First-principles data

* monoclinic hafnium oxide (space group P2_1/c), substitutional Ir impurity at the Hf site, total spin moment of 0 μB in the -1 charge state and 1 μB in the -2 charge state: HISS (remark: a lower electronic state was found; one charge is never the lowest (negative U); such values missed their lab check) Franck–Condon energy EFC in final charge state -1, from the ground-state geometry of initial charge state -2 3.31 eV
* alpha-quartz silica, substitutional Sn impurity at the Si site, total spin moment of 0 μB in the 0 charge state and 1 μB in the -1 charge state: HISS (remark: the same atoms are lower as another defect; such values missed their lab check) Franck–Condon energy EFC in final charge state 0, from the ground-state geometry of initial charge state -1 2.30 eV, Franck–Condon energy EFC in final charge state -1, from the ground-state geometry of initial charge state 0 1.76 eV